DFT results

1. TlAg6O8(NO3) (Fmm2): r2SCAN meta-GGA states at Fermi level with spin-orbit coupling 0.41 per eV per atom
2. Ag3In2Sn (Cmcm): r2SCAN meta-GGA states at Fermi level with spin-orbit coupling 0.37 per eV per atom
3. Ga2In2Pt4Ba3 (P-3m1, No. 164): r2SCAN meta-GGA states at Fermi level with spin-orbit coupling 0.52 per eV per atom
4. MoRhPt6 (C2/m): r2SCAN meta-GGA states at Fermi level with spin-orbit coupling 0.90 per eV per atom
5. Ba2MnCmO6 (Fm-3m, No. 225): r²SCAN+U states at Fermi level with spin-orbit coupling 0.27 per eV per atom
6. Bi2MgScBa (I-4m2, No. 119): r²SCAN+rVV10 states at Fermi level with spin-orbit coupling 0.48 per eV per atom
7. Hf3B2Bi (P63/mmc, No. 194): r2SCAN meta-GGA states at Fermi level with spin-orbit coupling 0.28 per eV per atom
8. Au5Sb (P-62m, No. 189): r2SCAN meta-GGA states at Fermi level with spin-orbit coupling 0.29 per eV per atom
9. NiCoW2P4 (P-3m1, No. 164): r2SCAN meta-GGA states at Fermi level with spin-orbit coupling 0.34 per eV per atom, cohesive energy with spin-orbit coupling 5.23 eV/atom
10. Pt4Rh3Fe2 (C2/m, No. 12): r2SCAN meta-GGA states at Fermi level with spin-orbit coupling 0.92 per eV per atom, cohesive energy with spin-orbit coupling 5.25 eV/atom
11. Sc2GeSb (Cmcm, No. 63): r2SCAN meta-GGA states at Fermi level with spin-orbit coupling 0.33 per eV per atom
12. PuUK2S4 (P2/m, No. 10): r²SCAN+rVV10 states at Fermi level with spin-orbit coupling 0.31 per eV per atom
13. Bi2Rh2Sr (P21/m, No. 11): r2SCAN meta-GGA states at Fermi level with spin-orbit coupling 0.60 per eV per atom
14. SnAuSe2 (R-3m, No. 166): r2SCAN meta-GGA states at Fermi level with spin-orbit coupling 0.22 per eV per atom
15. Bi2YBa3O9 (P-3m1, No. 164): r2SCAN meta-GGA states at Fermi level with spin-orbit coupling 0.13 per eV per atom
16. HfNiCuAl (P-6m2): r2SCAN meta-GGA states at Fermi level with spin-orbit coupling 0.59 per eV per atom, cohesive energy with spin-orbit coupling 5.03 eV/atom